Computed values

With r²SCAN+rVV10, we obtain for the (10-1) facet of monoclinic MnSn5Se6 in No. 12 (Se termination above MnSn5Se4, from the bulk band edges) an ionisation energy of 4.12 eV.
Calculations on the (101) facet of tetragonal Hf2NiRuSb2 in No. 122 (HfSb termination above Ru, HfSb and Ru, from the bulk band edges) with HSE06 hybrid DFT yield an ionisation energy of 4.49 eV.
Calculations on the (001) facet of orthorhombic Ba2CuO3 in No. 71 (BaO termination above CuO, from the bulk band edges) with r2SCAN meta-GGA yield an ionisation energy of 2.04 eV.
Calculations on the (101) facet of triclinic K2H7P3O9 in No. 2 (HO (out of HO3) termination above a half layer of H, PO, H, 2 O, a half layer of H, 2 O (out of HO3) and K, from the bulk band edges) with r2SCAN meta-GGA yield an ionisation energy of 7.67 eV.
Calculations on the (0001) facet of trigonal Sr3Mg2Cu2P4 in No. 164 (Mg termination above P, from the bulk band edges) with HSE06 hybrid DFT yield an ionisation energy of 2.87 eV.
Calculations on the (10-12) facet of trigonal SrMg2As2 in No. 164 (a half layer of Sr termination above Mg, from the bulk band edges) with r²SCAN+rVV10 yield an ionisation energy of 3.52 eV.
Calculations on the (010) facet of orthorhombic ordered Sr0.75Ca0.25O in No. 65 (Sr2O2 termination above SrCaO2, from the bulk band edges) with r2SCAN meta-GGA yield an ionisation energy of 3.64 eV.
Calculations on the (11-20) facet of rhombohedral Sr2BiIrO6 in No. 148 (O termination above O and O, from the bulk band edges) with HSE06 hybrid DFT yield an ionisation energy of 5.29 eV.
With HSE06 hybrid DFT, we obtain for the (110) facet of cubic ZnBe3Se4 in No. 215 (ZnBeSe2 termination above Se, from the bulk band edges) an ionisation energy of 6.29 eV.
With HSE06 hybrid DFT, we obtain for the (100) facet of half-Heusler YNiBi (Ni termination above YBi, from the bulk band edges) an ionisation energy of 3.69 eV.
With HSE06 hybrid DFT, we obtain for the (100) facet of orthorhombic Ga2SnO4 in No. 40 (O termination above Ga, from the bulk band edges) an ionisation energy of 6.97 eV.
Calculations on the (001) facet of tetragonal Ba4In2Te2S5 in No. 127 (a half layer of Te termination above In, from the bulk band edges) with HSE06 hybrid DFT yield an ionisation energy of 6.54 eV.
Calculations on the (10-10) facet of barium tetragermanate-type BaSi4O9 in No. 150 (2 O termination above O, from the bulk band edges) with r2SCAN meta-GGA yield an ionisation energy of 7.87 eV.
With r2SCAN meta-GGA, we obtain for the (112) facet of orthorhombic ScVO4 in No. 63 (O termination above O, O and VO, from the bulk band edges) an ionisation energy of 8.16 eV.
With HSE06 hybrid DFT, we obtain for the (10-13) facet of trigonal ZnSbAsO6 in No. 163 (a half layer of O termination above O, As, O, Zn, O, As, O, 2 O and SbO2, from the bulk band edges) an ionisation energy of 9.56 eV.
Calculations on the (10-1) surface of Ba5SrO6 in C2/m (ending in Ba5SrO6 over Ba5SrO6, from the bulk band edges) with HSE06 hybrid DFT yield an ionisation energy of 4.01 eV.